DFT results

r2SCAN+rVV10 gives Al2GaI8K (space group P-3) a formation enthalpy of -0.83 eV atom⁻¹.